Computed values

## neutral Cl atom interacting with a neutral Ru atom in vacuum, lowest electronic state found, spin-unrestricted
scalar-relativistic CCSD(T) results
remark: unlike r2SCAN's
net number of unpaired spins at a separation of 1.3 Å: 1
net number of unpaired spins at a separation of 1.4 Å: 1

## SiHI(ads) → SiH(ads) + I(ads) on Si-terminated Mo3Si(110)
RPBE//rev-vdW-DF2 results
activation energy from the adsorbed reactant: 0.08 eV

## gaseous AlMe2I, name: iododimethylaluminium
r2SCAN-D4//ωB97X-D3(BJ) results
adiabatic ionization energy: 8.92 eV

## cubic aluminum (Al) (Fm-3m), in compression along [111], other stresses relaxed
r2SCAN results
remark: past the first instability in r2SCAN
length of the most stretched Al–Al bond at 14% compressive strain: 3.033 angstrom
length of the most stretched Al–Al bond at 15% compressive strain: 3.068 angstrom
length of the most stretched Al–Al bond at 16% compressive strain: 3.107 angstrom

## RhSi deposition by thermal ALD on (011)-oriented, silicon-terminated RhSi (isostructural with MnP, b < a < c) exposed to Rh(CH2CHCH2)(CO)2 and then SiH2I2 in each cycle, doses: 10 Pa for 2 s then 100 Pa for 10 s, with 5 s purges
a mean-field microkinetic model on optB88-vdW//rev-vdW-DF2 (worse than guessing on published processes) results
remark: this model missed its lab check; growth from the precursor alone may be false; the model has no sink for the precursor's carbon, so any that stays limits growth; no sign that the precursor is stable; the window has gaps; a dose's limit may be the assumed depth at some temperatures
ALD process window, max. temperature (50–400 °C scanned): 350 °C

## gallium(III) nitride (GaN), interstitial Ti, charge +3, spin 1/2, about Cs symmetry, nucleus: Ga with 4 N at 1.93 to 2.05 Å, 4.2 Å from the atom with the most spin, mean of 2 alike
PBEsol on HSE06 geometries results
remark: the isotropic part lacks core polarization
⁶⁹Ga isotropic hyperfine coupling: -2.16 MHz
axial hyperfine coupling constant b of ⁶⁹Ga (with A∥ = a + 2b): -0.48 MHz

## Al(N(CH3)2)2 adsorbed on Al-terminated θ-CuAl2(001) precovered with 13.7 O per nm², 1.46 nm² cell
RPBE//rev-vdW-DF2 results
remark: the same calculation in rev-vdW-DF2 missed its lab check on clean surfaces; the surface itself rearranges; the layer rearranges into a higher form than its reference, and a lower one may exist; the layer has a lower arrangement that the search missed; may include a further rebuilding of the surface
formation energy ΔE_f with respect to solid aluminum and gaseous CH4, NH3 and H2: 1.79 eV
change in adsorbate binding energy from the clean surface (positive = weakened, negative = strengthened): -1.75 eV

## gaseous SiH2Me⁻, singlet, anion of: dihydrido(methyl)silicon
ωB97X-D3(BJ) results
Hirshfeld partial charge on silicon: -0.37 e
charge from Hirshfeld population analysis on each terminal H bound to the central Si: -0.17 e
Hirshfeld charge on the CH₃ ligand: -0.30 e

## amorphous indium zinc oxide with an atomic In:Zn ratio of 1:3, O atom (neighbours Zn at 1.87 Å (which has 3 O), Zn at 2.06 Å (5 O), In at 2.09 Å (5 O), Zn at 2.13 Å (5 O); 2.45 Å from the defect) at an O vacancy (charge +2; the missing O was bonded to 1 In and 3 Zn; nearest metals Zn at 2.0 Å, Zn at 2.3 Å, In at 2.6 Å, Zn at 2.7 Å and Zn at 3.3 Å), 1 eV broadening, energy scale calibrated to ZnO's measured peak
r2SCAN with a full core hole results
remark: such values missed their lab check; a learned potential made the glass
oxygen K-edge photoabsorption onset (defined by σ reaching 0.25 Mb): 531.66 eV
centroid energy of the O K-edge absorption spectrum between 528 and 548 eV: 538.76 eV
O K-edge XAS peak position (1st of 3 peaks): 533.5 eV
position of the 2nd of 3 oxygen K-edge absorption peaks: 541.4 eV
hν at O K-edge XAS peak 3 of 3: 546.1 eV

## reaction IrO(cod)* → IrO* + cod* on Ir(211), cod: 1,5-cyclooctadiene
r2SCAN+rVV10//rev-vdW-DF2 results
remark: the same calculation in rev-vdW-DF2 missed its lab check
activation energy from the adsorbed reactant: 1.00 eV

## clean Si(001)-2×1, with its top layer of As, neutral Ge atom on Si's site, 2.36 nm² cell
r2SCAN+rVV10 results
average bond length between Ge in the second atomic layer and its host neighbors: 2.45 angstrom
mean length of the Ge atom's bonds to the host (in the third atomic layer (between the dimer rows)): 2.42 Å
mean length of the Ge atom's bonds to the host (in the third atomic layer (under a dimer row)): 2.35 Å
mean length of the Ge atom's bonds to the host (in the fourth atomic layer (between the dimer rows)): 2.42 Å
mean length of the Ge atom's bonds to the host (in the fourth atomic layer (under a dimer row)): 2.37 Å
average Ge–host bond length for Ge in the sixth atomic layer: 2.39 angstrom

## bixbyite In2O3 (Ia-3), Au on In's site, charge 0, on the In site with 6 O at 2.13 to 2.23 Å
r2SCAN results
Bader charge of one In atom 3.8 Å from the defect center: 1.93 e
avg. Bader charge (2 In sites, 3.9 Å from defect center): 1.93 e

## Pca2_1 Hf0.5Zr0.5O2 (001) slab in vacuum (8 cation layers), polar axis c, Hf and Zr in alternate planes, with 1 × (OH⁻ added on the positive face and H⁺ added on the negative face) per 26 Å² cell
r2SCAN+rVV10 results
remark: the same calculation in HSE06 missed its lab check; sensitive to the arrangement of H; the k-mesh can miss a band edge
ionization energy from the bulk VBM at the positive polar surface: 6.91 eV
ionisation energy from the bulk band edge (polarisation's negative face): 6.62 eV

## amorphous In-Ga-Zn oxide (In:Ga:Zn = 2:1:3), Zn atom (neighbours O at 1.89, 1.96 and 1.98 Å; nearest metal In at 2.77 Å; 1.91 Å from the defect) with the most spin in its sphere at an O vacancy (charge +1; the missing O was bonded to 3 In and 1 Zn; nearest metals Zn at 1.9 Å, In at 2.1 Å, In at 2.6 Å, In at 2.6 Å and In at 3.2 Å)
HSE06 on r2SCAN geometries results
remark: not checked against measurements; a learned potential made the glass; it may ionize in a larger cell; the isotropic part lacks core polarization; this form is never the stable one in HSE06
isotropic HFCC of ⁶⁷Zn: 292 MHz
⁶⁷Zn hyperfine principal value (smallest in magnitude): 279 MHz
⁶⁷Zn HFC tensor principal value of intermediate magnitude: 283 MHz
largest-magnitude ⁶⁷Zn A-tensor principal component: 315 MHz

## bare wurtzite ZnO(10-10), ordered monolayer of the thiol C18H38S (R-SH → RS* + H*, R = octadecyl, H* on a surface anion), 4.47 molecules per nm², 3 per cell
rev-vdW-DF2 results
tail gauche bond count: 0 per cell
average number of bonds formed with the substrate: 1.33 per molecule
mean d(S_mol–Zn_surf): 2.33 angstrom

## gas-phase reaction Al(CH3)3 + SiH(OSiH3)3 → AlH(CH3)2 + Si(CH3)(OSiH3)3, second reactant: a molecular model of a hydride; surface modeled: silica
PW6B95-D3(BJ)//ωB97X-D3(BJ) results
remark: not checked against measurements
enthalpy barrier at 298 K with respect to the free reactants on the singlet potential energy surface: 63.9 kJ mol⁻¹

## ZnO (space group P6_3mc) doped with 8.8×10²⁰ cm⁻³ of Ta replacing 2.08% of the Zn atoms, periodic array of neutral dopants, at the undoped r2SCAN lattice, site symmetry 3m, no spin-orbit coupling
r2SCAN results
remark: not checked against measurements; its carriers are neither clearly free nor bound
mean E − E_VBM of the Ta d level in the CB: 3.94 eV
onset of the Ta d band within the conduction band, measured from the valence band top: 3.57 eV
upper edge of the Ta d level in the conduction band relative to the VBM: 4.36 eV
fractional occupation of the Ta d level in the conduction band: 0.0 %
proportion of the tantalum d level in the conduction band residing on tantalum: 44 %

## neutral S atom interacting with a neutral Ba atom in vacuum, lowest electronic state found, head-on collision, by centre-of-mass energy
scalar-relativistic ωB97M-V results
remark: not checked against measurements
distance of closest approach at 1000 eV: 0.584 angstrom
distance of closest approach at 3000 eV: 0.3943 angstrom

## pre-reaction complex in the gas-phase reaction of HfI4 with cyclo[OSiH2OSiH2OSiH2OSiH2] to give Hf(OSiH2OSiH2OSiH2OSiH2I)I3, singlet; second reactant: a molecular model of a siloxane ring of four Si; surface modeled: silica
PBE0-D3(BJ)//ωB97X-D3(BJ) results
remark: not checked against measurements
enthalpy at 298 K with respect to the infinitely separated reactants: -36.9 kJ mol⁻¹

## gas-phase reaction Rh(acac)(cod) → Rh(acac) + cod, acac: acetylacetonato, cod: 1,5-cyclooctadiene
a collision-limit estimate on ωB97M-V//PBE0-D3(BJ) results
remark: not checked against measurements; unsure, as CCSD(T) disagrees; spin-contaminated; a ground state's spin is unsure
log10 of the upper-bound first-order rate constant (s⁻¹) in the high-pressure limit at 200 °C: -17.6
log10 of the upper-bound first-order rate constant (s⁻¹) in the high-pressure limit at 300 °C: -10.9
log10 of the upper-bound first-order rate constant (s⁻¹) in the high-pressure limit at 400 °C: -6.2

## amorphous multicomponent oxide with In, Ga and Zn cations in a mole ratio of 1:3:2, O atom (bonded to 2 Ga and 1 Zn at 1.83 to 2.02 Å) (the lower in coupling of 2 such), defect-free, quenched sample 5
r2SCAN with semicore states results
remark: such values missed their lab check; a learned potential made the glass
oxygen-17 quadrupolar coupling C_Q: -4.71 MHz

## Si4O5N2/Si(001), Si atom (bonded to 2 O at 1.63 to 1.64 Å, 1 N at 1.72 Å and 1 Si at 2.34 Å; 4.4 Å from the defect's centre; 0.9 Å into the amorphous Si4O5N2 from the interface) at interstitial H (charge -1; 1.4 Å into the Si from the interface) in a stack
HSE06 results
remark: one small model of the interface
ground-state intrinsic atomic orbital charge q_IAO of Si: 1.28 e

## gallium(III) arsenide (GaAs), interstitial Cu, charge +1
PBEsol results
remark: rough, as an atom is too loosely held to be harmonic; rough, as it relaxed to another structure than r2SCAN's; that move may be an artifact of one k-point
radial force constant k_r between Cu and each of its 4 nearest As neighbours: 2.1 eV/Å²
radial force constant k_r between Cu and each of its 6 nearest Ga neighbours: 0.7 eV/Å²

## monoclinic HfO2(010) between W(110) electrodes, model's only Hf atom bonded to six O and one W in the monoclinic HfO2(010) in a stack
PBEsol on r2SCAN geometries results
remark: atoms' shifts narrowly missed their lab check; one small model of the interface; the shift's zero is unsure by a few tenths of an eV; the frozen core made Hf's shifts 21% too large in test molecules
initial-state Hf 4f binding-energy shift (relative to the mean line 3 to 5.5 Å from the metal in the monoclinic HfO2(010)): -0.13 eV

## SiMe3F adsorbed on bare Si(100), with buckled dimers (p(2×2)), coverage 0.85 per nm², intact
rev-vdW-DF2//r2SCAN+rVV10 results
remark: the same calculation in r2SCAN+rVV10 missed its lab check; at best metastable, as a reacted form is lower in r2SCAN+rVV10
adsorption energy E_ads (negative = exothermic): -0.59 eV

## bare C54-TiSi2(001) versus amorphous HfO2 with 6.7 OH per nm², initial uptake of tetrakis(dimethylamido)hafnium after the inhibitor acetylacetone (enol) (100 Pa; a full layer wherever it stays), precursor at 10 Pa
transition-state theory on optB88-vdW//r2SCAN+rVV10 (no better than guessing on published processes) results
remark: r2SCAN+rVV10 missed its lab check on sticking probabilities; first steps on ideal surfaces, not a film's selectivity; one patch of a glass that a learned potential made; the limits are for a further step that takes 1 s or no time; the slab has a lower form; this approach missed its lab check on selectivity; uptake on HfO2 may be too low
lower limit of log10(uptake rate on TiSi2(001) / uptake rate on HfO2) at 150 °C: -10.0
lower limit of log10(uptake rate on TiSi2(001) / uptake rate on HfO2) at 250 °C: -8.2
lower limit of log10(uptake rate on TiSi2(001) / uptake rate on HfO2) at 350 °C: -7.0
log10(r_TiSi2(001)/r_HfO2) upper bound (150 °C): -3.9
log10(r_TiSi2(001)/r_HfO2) upper bound (250 °C): -0.6
log10(r_TiSi2(001)/r_HfO2) upper bound (350 °C): 0.2

## N on O's site in amorphous In-Ga-Zn oxide (In:Ga:Zn = 1:2:1), at an O site originally bonded to Ga at 1.82 Å, Ga at 1.85 Å, Ga at 2.09 Å, Fermi level at the conduction band minimum, against ½N2 and ½O2
DD-PBE0 results
remark: a learned potential made the glass; not checked against measurements, and a related check on crystals missed; one site in one model; includes a lasting rearrangement of the glass
ΔE_f (charge +1): 5.05 eV

## OH-terminated amorphous Al2O3 (7.2 OH nm⁻²), surface O atom (bonded to 2 Al; 4.9 Å below the adsorbate-free surface's top heavy atom) beside reacted MoF6 (split into F5MoO (with O from the slab, with no bond to the surface) and F (on Al)), coverage 0.90 per nm²
PBEsol ΔSCF on r2SCAN+rVV10 geometries results
remark: its lab check passed, but had no case like this; one small patch, and a learned potential made the glass; the surface is metastable, as it has a lower form; includes a rearrangement of the slab; other products may be lower
O 1s binding energy (referenced to the vacuum level of the adsorbate-free surface, calibrated to one measured line): 534.57 eV
oxygen 1s core-electron binding energy shift (ΔCEBE) from the same level in the substrate: -1.47 eV

## polar orthorhombic (Pca21) ZrO2 with Mg on 3.12% of the cation sites and compensating vacancies on 1.56% of the O sites, (001) film at -1% biaxial strain, one quasi-random Zr31MgO63 cell, single domain, axis 1 the long one and 3 along the polarization as counted from fluorite
r2SCAN results
remark: not checked against measurements
elastic stiffness constant C11: 379 GPa
elastic stiffness constant C22: 382 GPa
elastic stiffness constant C33: 392 GPa
elastic stiffness constant C23: 135 GPa
elastic stiffness constant C13: 115 GPa
elastic stiffness constant C12: 157 GPa

## one Al atom on free-standing pristine monolayer 1H-WSe2, at 6% biaxial tension, where it lands
r2SCAN+rVV10 results
remark: the spin state depends on the k-mesh
atomic moment of aluminum by Hirshfeld analysis: 0.01 μ_B
total magnetization: 1 μ_B

## gas-phase dissociation TiF3(NMe2) → TiF3 + NMe2
PBE0-D3(BJ)//ωB97X-D3(BJ) results
remark: not checked against measurements
bond dissociation energy (BDE) at 0 K: 3.08 eV

## aqueous [Hf(C2H5O7P2)(OH)(H2O)3], pentagonal bipyramidal, singlet, ligand bound by 3 phosphoryl O, protonated at alcohol O and phosphoryl O; ligand, in any protonation state: 1-hydroxyethane-1,1-diphosphonate
ωB97M-V/SMD//B3LYP-D4 with no outer waters results
energy of the highest occupied molecular orbital: -9.664 eV
LUMO energy (may be a diffuse state): 0.528 eV
implicit solvation energy: -307.3 kJ mol⁻¹
dipole moment: 24.88 D